First-principles data

The Be–Fe complex (BeGa–FeGa) in GaN (gallium nitride) (charge -1, spin 5/2, about C1 symmetry, nucleus: Ga with 4 N at 1.94 to 1.96 Å, 3.21 Å from the atom with the most spin, mean of 2 alike) was studied in hybrid DFT (HSE06), where its C_Q(⁶⁹Ga) equals 2.50 MHz, its EFG asymmetry parameter η equals 0.88, its Voronoi spin population of the atom equals 0.008 electrons, its N_s↑ − N_s↓ in the atom's PAW sphere equals 0.002 electrons, its p-orbital spin population in the atom's PAW sphere equals 0.004 electrons and its d contribution to the site's PAW-sphere spin magnetisation equals 0.003 electrons.
The Ge–Ti complex (GeGa–TiGa) in β-Ga2O3 in #12 (charge +1, spin 1/2, on the Ga site with 4 O at a mean 1.84 Å and the Ga site with 6 O at a mean 2.00 Å, about C1 symmetry, nucleus: Ga with 4 O at 1.83 to 1.87 Å, 3.45 Å from the atom with the most spin) was studied in hybrid DFT (HSE06), where its C_Q(⁶⁹Ga) equals 15.9 MHz, its EFG asymmetry parameter η equals 0.66, its Voronoi spin population of the atom equals 0.001 electrons, its N_s↑ − N_s↓ in the atom's PAW sphere equals 0.001 electrons and its p-orbital spin population in the atom's PAW sphere equals 0.001 electrons.